First-principles data

Formula & Space group & Case & Method & Calculated E$_{gap}$ [eV] \\
\hline
Co$_{6}$Pd (100) surface & I4/mmm, No. 139 & d$_{slab}$ = 3.8 Å & vdW-DF & 0.00 \\